| Formula | Space group | Case | Theory | Remark | Result |
|---|---|---|---|---|---|
| Cu2GeCl6 | R-3 | - | rVV10 | - | average volume per atom 22 Å^3/atom |
| Rh2CuSi | P4/mmm | - | DFT (PBEsol) | without LO-TO splitting | top zone-centre optical mode 366 cm-1 |
| orthorhombic CuYSrS3 | Cmcm | - | HLE17 | - | theoretical smallest direct gap 2.185 eV |
| rhombohedral In5N2P2As | R3m | +1.6% biaxial strain in the (0001) plane | DFT (PBEsol) | - | D(E) averaged from about 0.2 eV below to about 0.2 eV above EF 0.086 states/eV per atom; total energy per atom referenced to zero strain 4.740 meV atom⁻¹; average in-plane normal stress (+ tensile, − compressive) 2.111 GPa |
| trigonal PtVS3Te | P3m1 | - | r²SCAN-L | - | magnetization M 0.2 μB per atom |
| wurtzite-derived Mg2PN3 | - | +1% biaxial strain in the (100) plane | DFT (r2SCAN) | - | εs 9 |
| orthorhombic ZnHg2CdSTe3 | Amm2 | - | HISS | - | hole effective mass (harmonic mean over directions) 0.163 m_0; excess enthalpy over a mechanical mixture of Amm2 Cd3ZnSTe3 and Amm2 Hg3ZnSTe3 10.17 meV atom⁻¹ |
| trigonal Zr2TaSe6 | P-3m1 | - | HISS+SOC | - | D(E) averaged from about 0.2 eV below to about 0.2 eV above EF 0.268 states/eV per atom |
| tetragonal NbSbO5 | P4/n | - | DFT (PBEsol) | - | C13 34.15 GPa; C33 120.7 GPa; C44 38.60 GPa; νH 0.195; aggregate compressional wave velocity VP 4.412 km/s; speed of sound (shear waves, polycrystal) 2.716 km/s |
| trigonal ThK2Br6 | P-31m | +2% uniaxial strain along [11-20] | r²SCAN+rVV10+SOC | - | average volume per atom 40 Å^3/atom |
| cubic W2PbBaO6 | Fm-3m | - | DFT (PBEsol) | - | E_form -2.0 eV atom⁻¹ |
| rhombohedral Zn3CdMgSe5 | R3m | - | r²SCAN+rVV10 | - | CBM effective mass 0.13 m_0 |
| monoclinic GaAlIn2N3As | Pm | - | DFT (r2SCAN) | - | E_form -0.3 eV atom⁻¹ |
| MoSi2-type PdTi2 | - | - | MS2 | - | D(E) averaged from about 0.2 eV below to about 0.2 eV above EF 0.601 states/eV per atom; average vF 4.426 10⁵ m/s |
| tetragonal ordered InP0.4As0.6 | I-4m2 | - | MACE-MPA-0 (machine-learned potential) | - | C44 33.51 GPa; νH 0.324; empirical Vickers hardness estimate 3.567 GPa; aggregate compressional wave velocity VP 4.245 km/s; speed of sound (shear waves, polycrystal) 2.167 km/s; θD^el 236.9 K |
| monoclinic In5N2PSb2 | Cm | - | HSE03 | - | D(E) averaged from about 0.4 eV below to about 0.4 eV above EF 0.081 states/eV per atom |
| cubic SnPd2Mg | Fm-3m | - | BEEF-vdW | without LO-TO splitting | top zone-centre optical mode 227 cm-1 |
| Sc2ZnAl | P4/mmm | +2% biaxial strain in the (110) plane | PET-OMAD-S (machine-learned potential) | - | average volume per atom 19 Å^3/atom |
| L11 NiCu | - | - | TM | - | average volume per atom 11 Å^3/atom |
| tetragonal GaPtV2 | P4/mmm | - | DFT (PBEsol) | - | B0 212 GPa |
| orthorhombic indium niobate | Pnc2 | +2.4% biaxial strain in the (001) plane, other dimensions held | HSE06+BSE | - | Eb (lowest direct exciton) 0.479 eV; refractive index at λ = 589 nm from the Bethe–Salpeter equation 2.349 |
| tetragonal Al3NiCoRu | P4mm | -2% biaxial strain in the (110) plane | DFT (r2SCAN) | - | a-axis length 2.916 Å; unit-cell parameter c 8.340 Å; calculated density 7.022 g cm⁻³; ⟨dNN⟩ 2.447 Å; minimum first-shell coordination distance d_min of Ni 2.438 Å; longest Ni bond length in the first coordination shell 2.916 Å |
| hexagonal CdSnSeTe | P63mc | - | MS1 | - | theoretical band gap Eg 0.5 eV |
| MnNi7 | Fm-3m | - | hybrid DFT (HSE06) | without LO-TO splitting | top zone-centre optical mode 312 cm-1 |